Relaxed structures from a DFT study of interstitial Cu at the Zn core of the 30° Shockley partial in ZnSe (F-43m)

They can include metastable forms and reference structures, such as a clean host or a free molecule. Learned potentials proposed many of the starting structures, and made any amorphous part.

The defect in the dipole's cell (CuSe288Zn288, charge +1), relaxed in r2SCAN:
577
Lattice="21.4935 -19.6491 0.9503 20.2659 19.6491 -1.1305 0 0 16.0278" pbc="T T T"
Zn 27.24 10.268 -0.522
Se 27.238 12.692 -0.484
Se 15.692 6.109 -0.378
Zn 24.955 6.983 -0.412
Se 17.99 9.383 -0.378
Se 24.939 9.418 -0.429
Zn 13.348 10.164 -0.436
Zn 20.306 10.209 -0.375
Se 13.36 12.65 -0.439
Se 20.316 12.662 -0.353
Zn 15.702 13.448 -0.361
Zn 22.636 13.501 -0.386
Zn 22.72 3.692 -0.269
Se 22.666 6.135 -0.349
Zn 18.003 6.922 -0.345
Se 22.666 15.948 -0.317
Zn 18.095 16.762 -0.274
Se 25.241 -0.419 -0.071
Zn 20.606 0.41 -0.085
Zn 27.472 0.483 -0.094
Zn 13.694 0.385 -0.033
Se 16.163 -3.692 0.146
Zn 18.446 -2.865 0.084
Zn 25.406 -2.87 0.123
Se 30.195 -3.6 0.206
Se 13.919 -6.965 0.329
Se 27.848 -6.956 0.251
Zn 30.151 -6.176 0.28
Zn 11.546 -2.865 0.288
Zn 9.292 -6.143 0.542
Zn 32.602 -2.838 0.525
Se 9.273 -3.729 0.614
Se 37.238 -3.729 0.645
Zn 4.727 -2.851 0.748
Se 39.69 -0.428 0.805
Zn 37.424 0.429 0.848
Se 4.804 -0.402 0.854
Se 32.774 -0.392 0.852
Zn 9.39 0.271 1.049
Zn 2.542 0.427 0.952
Se 37.582 2.87 1.057
Zn 5.121 3.664 1.193
Zn 33.085 3.807 1.2
Se 33.067 6.216 1.27
Zn 30.737 0.687 1.399
Se 9.818 2.757 1.367
Zn 7.509 6.863 1.401
Se 30.755 3.044 1.451
Se 12.167 6.037 1.536
Zn 28.411 7.041 1.458
Se 28.409 9.459 1.469
Zn 26.088 13.515 1.534
Zn 12.173 3.521 1.591
Se 26.132 6.166 1.588
Zn 14.482 6.868 1.613
Se 14.498 9.354 1.575
Se 21.468 9.396 1.627
Zn 16.822 10.173 1.624
Zn 23.775 10.233 1.581
Se 16.843 12.643 1.642
Se 23.774 12.673 1.609
Se 16.956 2.849 1.724
Se 23.898 2.862 1.744
Zn 19.249 3.669 1.745
Zn 26.155 3.736 1.662
Se 19.187 6.122 1.665
Zn 21.489 6.948 1.653
Zn 19.172 13.474 1.656
Se 19.21 15.932 1.726
Zn 21.545 16.777 1.7
Se 21.785 -0.419 1.934
Se 28.703 -0.386 1.935
Zn 17.146 0.398 1.916
Zn 24.055 0.423 1.916
Se 14.881 -0.427 1.972
Se 24.249 -16.768 2.107
Zn 19.646 -15.941 2.133
Cu 31.443 -4.599 2.107
Se 19.628 -3.683 2.097
Se 26.626 -3.678 2.144
Zn 14.972 -2.87 2.138
Zn 21.92 -2.868 2.085
Se 19.702 -13.492 2.208
Se 26.653 -13.512 2.225
Zn 22.027 -12.674 2.189
Se 22.041 -10.215 2.211
Zn 17.415 -9.387 2.249
Zn 24.36 -9.414 2.229
Se 17.384 -6.947 2.229
Se 24.35 -6.947 2.193
Zn 26.66 -6.154 2.241
Zn 19.686 -6.131 2.18
Zn 28.909 -2.849 2.165
Zn 15.126 -12.635 2.291
Se 28.997 -10.279 2.32
Se 15.105 -10.208 2.327
Zn 12.75 -6.133 2.334
Se 12.704 -3.716 2.285
Zn 31.339 -9.651 2.403
Se 31.348 -7.014 2.366
Zn 10.46 -9.38 2.481
Se 10.447 -6.962 2.529
Zn 33.741 -6.238 2.528
Se 33.737 -3.698 2.602
Zn 8.135 -2.823 2.628
Se 5.828 -3.708 2.735
Zn 36.207 -2.867 2.66
Se 36.238 -0.422 2.845
Zn 40.863 0.421 2.819
Se 1.377 -0.414 2.947
Zn 6.015 0.364 2.865
Zn 33.998 0.478 2.888
Se 8.225 -0.464 2.98
Zn 36.483 3.725 3.074
Se 6.262 2.838 3.197
Se 34.152 2.895 3.184
Zn 31.911 7.035 3.292
Zn 8.664 3.486 3.385
Se 8.671 6.024 3.409
Se 29.591 6.241 3.448
Zn 29.552 3.839 3.472
Zn 10.992 6.839 3.526
Se 11.014 9.347 3.488
Zn 27.24 10.267 3.486
Se 27.238 12.691 3.523
Se 13.434 2.796 3.633
Se 15.689 6.102 3.627
Zn 24.955 6.983 3.596
Se 17.99 9.38 3.631
Se 24.939 9.418 3.578
Zn 13.344 10.155 3.571
Zn 20.305 10.208 3.632
Se 13.363 12.641 3.593
Zn 15.702 13.448 3.646
Zn 22.635 13.5 3.622
Se 27.334 2.898 3.671
Zn 15.727 3.633 3.702
Zn 22.72 3.692 3.74
Se 22.665 6.135 3.659
Zn 18 6.919 3.661
Se 20.315 12.661 3.655
Se 22.666 15.947 3.692
Zn 18.09 16.76 3.741
Se 20.439 2.855 3.763
Se 11.442 -0.51 3.856
Se 18.326 -0.417 3.937
Se 25.245 -0.421 3.937
Zn 20.602 0.409 3.923
Zn 27.477 0.481 3.919
Zn 13.651 0.32 3.979
Se 20.768 -16.776 4.128
Zn 23.108 -15.951 4.113
Se 23.117 -3.684 4.101
Zn 18.441 -2.864 4.091
Zn 25.413 -2.874 4.129
Se 23.17 -13.49 4.19
Zn 18.568 -12.661 4.22
Zn 25.503 -12.693 4.224
Se 18.568 -10.216 4.247
Se 25.525 -10.22 4.238
Zn 20.882 -9.401 4.216
Se 20.861 -6.947 4.187
Zn 16.211 -6.124 4.233
Zn 23.167 -6.142 4.19
Se 16.155 -3.686 4.15
Se 30.215 -3.623 4.224
Se 16.247 -13.488 4.283
Zn 13.943 -9.385 4.339
Zn 27.85 -9.439 4.318
Se 13.915 -6.959 4.332
Se 27.852 -6.949 4.258
Zn 11.562 -2.843 4.325
Zn 30.162 -6.179 4.382
Se 11.628 -10.196 4.467
Zn 9.288 -6.129 4.552
Se 9.271 -3.722 4.612
Zn 32.58 -2.872 4.637
Se 37.233 -3.73 4.679
Zn 4.727 -2.852 4.758
Se 39.69 -0.429 4.811
Se 4.804 -0.404 4.877
Se 32.773 -0.399 4.868
Zn 37.424 0.426 4.873
Zn 2.542 0.426 4.964
Se 37.583 2.868 5.066
Zn 5.111 3.673 5.186
Zn 33.083 3.806 5.211
Se 33.067 6.216 5.277
Zn 30.74 0.684 5.415
Se 9.898 2.763 5.44
Zn 7.51 6.893 5.378
Se 30.753 3.042 5.459
Se 12.188 6.079 5.548
Zn 28.411 7.04 5.466
Se 28.408 9.458 5.476
Zn 26.094 13.52 5.539
Zn 12.207 3.591 5.591
Se 26.132 6.164 5.595
Zn 14.504 6.89 5.62
Se 14.503 9.368 5.586
Se 21.469 9.398 5.634
Zn 16.825 10.182 5.632
Zn 23.776 10.237 5.588
Se 23.779 12.678 5.616
Se 16.951 2.85 5.728
Zn 26.156 3.735 5.67
Se 19.185 6.123 5.672
Zn 21.487 6.95 5.66
Se 16.844 12.649 5.652
Zn 19.171 13.475 5.664
Se 19.211 15.932 5.735
Zn 21.542 16.779 5.707
Zn 10.276 0.272 5.768
Se 23.899 2.86 5.751
Zn 19.245 3.669 5.751
Se 21.786 -0.419 5.94
Se 28.712 -0.409 5.938
Zn 17.146 0.401 5.928
Zn 24.057 0.42 5.924
Se 14.883 -0.431 5.99
Se 24.244 -16.767 6.114
Zn 19.647 -15.941 6.141
Se 19.628 -3.683 6.101
Se 26.636 -3.683 6.148
Zn 21.921 -2.869 6.09
Se 19.702 -13.492 6.215
Se 26.655 -13.504 6.227
Zn 22.028 -12.674 6.198
Se 22.041 -10.216 6.219
Zn 24.36 -9.415 6.239
Se 17.384 -6.947 6.233
Se 24.351 -6.948 6.201
Zn 19.685 -6.131 6.186
Zn 14.981 -2.869 6.157
Zn 28.932 -2.88 6.237
Zn 15.124 -12.635 6.298
Se 29.015 -10.262 6.32
Se 15.103 -10.207 6.332
Zn 17.414 -9.387 6.254
Zn 26.664 -6.161 6.257
Zn 12.752 -6.147 6.349
Se 12.715 -3.73 6.302
Zn 31.332 -9.468 6.422
Se 31.361 -6.966 6.371
Zn 10.46 -9.385 6.487
Se 10.446 -6.967 6.532
Zn 33.696 -6.189 6.538
Se 33.745 -3.706 6.607
Zn 8.165 -2.856 6.646
Se 5.843 -3.697 6.742
Zn 36.099 -2.893 6.687
Zn 40.858 0.421 6.828
Se 8.214 -0.437 6.905
Se 36.236 -0.432 6.855
Zn 5.983 0.44 6.873
Zn 34.001 0.478 6.902
Se 1.371 -0.413 6.954
Zn 36.481 3.726 7.083
Se 6.275 2.883 7.194
Se 34.152 2.898 7.193
Zn 31.911 7.034 7.299
Zn 8.672 3.612 7.371
Se 8.666 6.098 7.402
Zn 29.551 3.838 7.48
Se 29.59 6.241 7.456
Zn 11 6.871 7.535
Se 11.01 9.369 7.481
Zn 27.24 10.268 7.492
Se 27.238 12.692 7.53
Se 13.446 2.826 7.64
Se 15.692 6.11 7.638
Zn 24.955 6.983 7.602
Se 17.99 9.384 7.639
Se 24.939 9.418 7.585
Zn 13.333 10.171 7.581
Zn 20.305 10.209 7.64
Se 13.359 12.652 7.588
Zn 22.635 13.501 7.629
Se 27.336 2.891 7.675
Zn 15.747 3.645 7.716
Zn 22.719 3.692 7.745
Se 22.665 6.135 7.664
Zn 18.003 6.924 7.67
Se 20.316 12.662 7.662
Zn 15.693 13.458 7.655
Se 22.667 15.948 7.697
Zn 18.084 16.761 7.747
Se 20.438 2.856 7.768
Se 11.452 -0.465 7.938
Se 18.331 -0.418 7.944
Se 25.248 -0.424 7.942
Zn 20.606 0.41 7.929
Zn 27.485 0.471 7.92
Zn 13.694 0.385 7.982
Se 20.769 -16.776 8.136
Zn 23.109 -15.949 8.123
Se 23.118 -3.684 8.106
Zn 18.446 -2.865 8.097
Zn 25.418 -2.88 8.134
Se 23.174 -13.49 8.198
Zn 18.567 -12.661 8.227
Zn 25.51 -12.695 8.233
Se 25.528 -10.222 8.246
Zn 20.88 -9.4 8.223
Se 20.86 -6.947 8.193
Zn 16.214 -6.13 8.24
Zn 23.167 -6.142 8.196
Se 16.163 -3.692 8.16
Se 30.211 -3.633 8.235
Se 16.247 -13.487 8.29
Se 18.567 -10.215 8.253
Zn 13.944 -9.391 8.348
Zn 27.857 -9.446 8.319
Se 13.919 -6.966 8.343
Se 27.863 -6.955 8.266
Zn 30.178 -6.143 8.349
Zn 11.545 -2.865 8.302
Se 11.627 -10.196 8.475
Zn 9.292 -6.143 8.555
Se 9.272 -3.729 8.628
Zn 32.56 -2.903 8.6
Se 37.236 -3.724 8.678
Zn 4.728 -2.851 8.761
Se 39.689 -0.428 8.82
Se 4.805 -0.402 8.868
Se 32.766 -0.413 8.87
Zn 37.42 0.421 8.875
Zn 2.543 0.428 8.966
Zn 9.39 0.273 9.064
Se 37.582 2.866 9.073
Zn 5.124 3.67 9.207
Zn 33.083 3.807 9.218
Se 33.067 6.216 9.284
Zn 30.74 0.681 9.415
Se 9.818 2.758 9.38
Zn 7.517 6.884 9.414
Se 30.754 3.041 9.465
Zn 28.411 7.041 9.472
Se 28.408 9.459 9.483
Zn 26.088 13.515 9.548
Zn 12.172 3.526 9.605
Se 12.167 6.04 9.551
Se 26.132 6.164 9.601
Zn 14.48 6.876 9.628
Se 14.495 9.358 9.59
Se 21.468 9.396 9.64
Zn 16.816 10.178 9.638
Zn 23.775 10.233 9.595
Se 23.775 12.673 9.623
Se 16.956 2.849 9.739
Zn 26.156 3.734 9.671
Se 19.188 6.122 9.679
Zn 21.489 6.949 9.667
Se 16.841 12.646 9.656
Zn 19.167 13.475 9.67
Se 19.213 15.932 9.739
Zn 21.545 16.778 9.714
Se 23.899 2.86 9.756
Zn 19.249 3.669 9.759
Se 21.786 -0.419 9.947
Se 28.71 -0.406 9.946
Zn 17.146 0.398 9.929
Zn 24.058 0.419 9.925
Se 14.881 -0.428 9.986
Se 24.252 -16.767 10.12
Zn 19.644 -15.942 10.148
Se 19.627 -3.683 10.11
Zn 21.92 -2.869 10.093
Se 19.702 -13.493 10.222
Se 26.66 -13.506 10.239
Zn 22.027 -12.674 10.203
Se 22.041 -10.216 10.225
Zn 24.36 -9.413 10.242
Se 17.384 -6.947 10.243
Se 24.353 -6.947 10.206
Zn 26.666 -6.154 10.249
Zn 19.685 -6.131 10.193
Se 26.638 -3.677 10.156
Zn 14.972 -2.87 10.152
Zn 28.953 -2.89 10.184
Zn 15.125 -12.635 10.306
Se 29.019 -10.268 10.332
Se 15.104 -10.208 10.341
Zn 17.415 -9.387 10.262
Zn 12.75 -6.133 10.348
Se 12.704 -3.716 10.299
Zn 31.336 -9.458 10.417
Se 31.355 -6.96 10.364
Zn 10.46 -9.38 10.494
Se 10.446 -6.962 10.542
Zn 33.691 -6.186 10.532
Se 33.736 -3.701 10.598
Zn 8.135 -2.823 10.642
Se 5.829 -3.707 10.748
Zn 36.095 -2.901 10.681
Zn 40.863 0.42 10.832
Se 36.233 -0.435 10.86
Zn 6.016 0.365 10.878
Zn 33.997 0.473 10.891
Se 8.225 -0.464 10.994
Se 1.378 -0.413 10.96
Zn 36.48 3.723 11.087
Se 6.263 2.84 11.211
Se 34.151 2.893 11.198
Zn 31.911 7.036 11.305
Zn 8.665 3.492 11.397
Se 8.672 6.028 11.42
Zn 29.553 3.839 11.483
Se 29.591 6.242 11.462
Zn 10.987 6.861 11.529
Se 11.006 9.362 11.48
Zn 27.24 10.267 11.499
Se 27.238 12.691 11.537
Se 13.435 2.795 11.646
Se 15.69 6.102 11.639
Zn 24.955 6.982 11.609
Se 17.989 9.381 11.643
Se 24.939 9.417 11.592
Zn 13.329 10.168 11.581
Zn 20.304 10.208 11.645
Se 13.355 12.652 11.589
Zn 22.635 13.5 11.636
Se 27.334 2.9 11.681
Zn 15.727 3.634 11.715
Se 22.666 6.135 11.672
Zn 18 6.92 11.674
Se 20.316 12.661 11.668
Zn 15.691 13.457 11.657
Se 22.668 15.947 11.705
Zn 18.084 16.761 11.748
Se 20.44 2.855 11.776
Zn 22.721 3.691 11.751
Se 11.442 -0.51 11.87
Se 25.246 -0.422 11.948
Zn 20.602 0.408 11.934
Zn 27.478 0.482 11.91
Se 18.326 -0.417 11.951
Zn 13.652 0.32 11.993
Se 20.77 -16.776 12.142
Zn 23.109 -15.95 12.126
Se 23.111 -3.686 12.112
Zn 18.441 -2.864 12.103
Zn 25.406 -2.879 12.126
Se 23.172 -13.49 12.203
Zn 18.567 -12.662 12.233
Zn 25.505 -12.691 12.235
Zn 20.881 -9.402 12.229
Se 20.86 -6.948 12.2
Zn 16.211 -6.124 12.247
Zn 23.167 -6.145 12.199
Se 16.155 -3.686 12.164
Se 30.215 -3.632 12.23
Se 16.247 -13.489 12.297
Se 18.567 -10.217 12.26
Se 25.526 -10.219 12.25
Zn 27.853 -9.436 12.312
Se 13.915 -6.959 12.346
Se 27.861 -6.948 12.267
Zn 30.178 -6.143 12.338
Zn 11.563 -2.843 12.34
Zn 13.943 -9.385 12.353
Se 11.627 -10.195 12.481
Zn 9.288 -6.129 12.566
Se 9.272 -3.721 12.625
Zn 32.564 -2.899 12.591
Se 37.235 -3.724 12.677
Zn 4.728 -2.852 12.772
Se 39.689 -0.428 12.824
Se 4.804 -0.403 12.891
Se 32.77 -0.412 12.875
Zn 37.42 0.422 12.872
Zn 2.542 0.426 12.977
Se 37.583 2.866 13.078
Zn 5.112 3.674 13.199
Zn 33.082 3.808 13.22
Se 33.066 6.217 13.29
Zn 30.747 0.683 13.414
Zn 7.511 6.893 13.388
Se 9.898 2.764 13.453
Se 30.753 3.042 13.471
Se 12.189 6.079 13.549
Zn 28.411 7.04 13.479
Se 28.408 9.458 13.49
Zn 12.207 3.592 13.601
Se 26.132 6.165 13.609
Zn 14.504 6.892 13.631
Se 14.503 9.37 13.592
Se 21.469 9.398 13.647
Zn 16.825 10.183 13.642
Zn 23.776 10.237 13.602
Se 23.78 12.678 13.63
Zn 26.095 13.52 13.553
Se 16.951 2.85 13.742
Zn 26.155 3.735 13.68
Se 19.186 6.123 13.685
Zn 21.488 6.949 13.673
Se 16.843 12.649 13.66
Zn 19.17 13.475 13.675
Se 19.212 15.932 13.742
Zn 21.544 16.779 13.72
Zn 10.275 0.272 13.781
Se 23.899 2.861 13.764
Zn 19.245 3.669 13.764
Zn 17.146 0.401 13.941
Zn 24.055 0.421 13.93
Se 14.883 -0.431 14.003
Se 21.785 -0.419 13.953
Se 28.704 -0.382 13.952
Se 24.245 -16.767 14.127
Se 19.626 -3.683 14.115
Zn 21.919 -2.868 14.102
Zn 28.873 -2.848 14.069
Zn 19.646 -15.942 14.153
Se 19.702 -13.493 14.229
Se 26.655 -13.503 14.24
Zn 22.028 -12.675 14.211
Se 22.041 -10.217 14.233
Zn 24.36 -9.417 14.248
Se 17.384 -6.947 14.247
Se 24.349 -6.949 14.214
Zn 26.663 -6.166 14.249
Zn 19.685 -6.131 14.2
Se 26.61 -3.686 14.164
Zn 14.981 -2.87 14.171
Zn 15.124 -12.634 14.311
Se 29.015 -10.261 14.326
Se 15.103 -10.206 14.346
Zn 17.414 -9.387 14.268
Se 12.716 -3.729 14.316
Zn 31.332 -9.465 14.409
Se 31.359 -6.961 14.362
Zn 12.752 -6.147 14.363
Zn 10.46 -9.384 14.501
Se 10.447 -6.966 14.546
Zn 33.694 -6.187 14.532
Se 33.745 -3.7 14.593
Zn 8.166 -2.857 14.66
Zn 36.103 -2.891 14.675
Se 5.843 -3.697 14.756
Zn 40.858 0.422 14.838
Se 8.214 -0.438 14.919
Se 36.238 -0.431 14.865
Zn 5.982 0.439 14.886
Zn 34.005 0.482 14.886
Se 1.371 -0.413 14.967
Zn 36.482 3.727 15.091
Se 6.274 2.882 15.208
Se 34.152 2.898 15.202
Zn 31.911 7.035 15.313
Zn 8.672 3.609 15.384
Se 8.665 6.097 15.415
Zn 29.553 3.84 15.491
Se 29.591 6.242 15.469
Zn 11.005 6.852 15.538
Se 11.021 9.359 15.472
Se 13.446 2.827 15.652
Se 27.334 2.9 15.691
Zn 15.747 3.644 15.729
Se 20.439 2.856 15.782
Se 11.452 -0.465 15.951
Se 18.332 -0.418 15.958
Se 20.769 -16.776 16.15
Zn 23.109 -15.95 16.136
Se 23.112 -3.683 16.121
Se 23.173 -13.49 16.211
Zn 18.568 -12.661 16.239
Zn 25.509 -12.697 16.243
Zn 20.88 -9.4 16.236
Se 20.859 -6.947 16.207
Zn 23.166 -6.142 16.208
Se 16.247 -13.486 16.303
Se 18.567 -10.215 16.267
Se 25.526 -10.223 16.259
Zn 27.854 -9.452 16.316
Zn 16.214 -6.129 16.254
Zn 13.944 -9.39 16.362
Se 11.627 -10.196 16.489
